Computed values

compound & symmetry & system & functional & remark & surface energy [J/m²] \\
\hline
Ba1 Ge1 Pd1 (110) surface & No. 198 & 14.3 Å film & r²SCAN & - & 0.83 \\
Ni4 Pd1 (001) surface & No. 12 & 10.6 Å film & MEAM (force field) & - & 2.00 \\
PbS & P63/mmc & (11-20) surface, 10.2 Å film & revTPSS & doubtful: it includes the strain energy of another functional's geometry & 0.45 \\
Nb1 O4 Rh1 (010) surface & No. 13 & 11.4 Å film & r2SCAN+D3(BJ) & - & 1.83 \\
Mo1 Si1 Ta1 (100) surface & No. 62 & 10.2 Å film & GGA-PBEsol & - & 3.33 \\
Co1 Nb1 (10-10) surface & No. 194 & 4.3 Å film & r²SCAN & doubtful & 2.68 \\
Si3 V1 W4 (101) surface & No. 140 & 10.7 Å film & r²SCAN & - & 2.55 \\
ordered Ga$_{0.25}$Al$_{0.75}$P$_{0.5}$As$_{0.5}$ (11-20) surface & No. 156 & 9.8 Å film & PBEsol+D3 & doubtful: it includes the strain energy of another functional's geometry & 0.93 \\
Co3 V1 Zr2 (10-10) surface & No. 194 & 13.0 Å film & AM05 & doubtful: it includes the strain energy of another functional's geometry & 2.68 \\
Al1 Cr1 Hf1 Ru1 (110) surface & No. 216 & 11.0 Å film & MACE-MPA-0 (machine-learned potential) & - & 1.75 \\
layered perovskite Sr$_2$RuO$_4$ (100) surface & - & 9.6 Å film & SevenNet-l3i5 (machine-learned potential) & - & 0.89 \\
F6 Mg1 Mn2 (10-11) surface & No. 148 & 9.2 Å film & GGA-PBEsol & - & 0.34 \\